Crystal, Space group, System, Theory, Remark, Result, experiment
cubic C₇Sn, "P4̄3m, #215", -, DFT-LDA, doubtful, average electron effective mass 0.48 m_e, -
orthorhombic PdS₂ (palladium disulfide), "Pbca, #61", (001) plane strained biaxially by +2%, PBE+D3(BJ), doubtful, strain-induced change in total energy 5.354 meV atom⁻¹, -
orthorhombic Ag₃In, "Cmmm, #65", -, LAK, doubtful: it includes the strain energy of another functional's geometry, formation enthalpy 0.16 eV per atom, -
monoclinic ordered Ga₀.₂Sc₀.₆Al₀.₂N, "Cm, #8", -, DFT-LDA, doubtful: it includes the strain energy of another functional's geometry, formation enthalpy -1.70 eV per atom, -
Al2NP, P-4m2, -, MACE-MPA-0 (machine-learned potential), -, cell volume per atom 14.8 Å³/atom, -
ScInAlN3, P3m1, -0.75% uniaxial strain along [11-20], r2SCAN meta-GGA, doubtful, average electron effective mass 0.67 m_e, -
CdO₂Pb, -, "2D form, in-plane strain: +1%, biaxial", DFT (PBEsol), -, average electron effective mass 0.65 m_e, -
trigonal AsHg₂I, "P3m1, #156", -, PW91, -, cell volume per atom 31.2 Å³/atom, -
Li3Pb, Fm-3m, -, revPBE+D3(BJ), -, D(E) averaged from about 0.2 eV below to about 0.2 eV above EF 0.288 states/eV per atom; Fermi velocity averaged over the Fermi surface 8.987 10⁵ m/s; Voigt–Reuss–Hill shear modulus 21.84 GPa; VRH-averaged elastic modulus E 53.17 GPa; c11 43.38 GPa; c12 25.34 GPa, -
tetragonal Al₂NiRh, "P4/mmm, #123", at a pressure of 4.5 GPa, DFT (PBE), -, cell volume per atom 12.5 Å³/atom, -
trigonal MnNbSb₂, "P3̄m1, #164", -, PET-OMat-S (machine-learned potential), without LO-TO splitting, top zone-centre optical mode 214 cm^-1, -
AlN, F-43m, +1% biaxial strain in the (111) plane, GW (G₀W₀@PBE), -, calculated E_gap 4.63 eV, "unstrained AlN (zincblende, F-43m): band gap = 5.34 eV"
orthorhombic AlInO₄Zn, "Imma, #74", -, DFT-LDA, doubtful: it includes the strain energy of another functional's geometry, formation enthalpy -2.28 eV per atom, -
orthorhombic O₄TaV, "Cmmm, #65", at a pressure of 5 GPa, DFT (PBE), -, magnetization M 0.33 μ_B/atom, -
Sb₂S₃ (antimony trisulfide), -, 2D form, MS2, -, ionization energy 5.89 eV, -
tetragonal ordered Al₀.₅Ga₀.₅P, "P4̄m2, #115", -, DFT (PBE), without LO-TO splitting, top zone-centre optical mode 423 cm^-1, -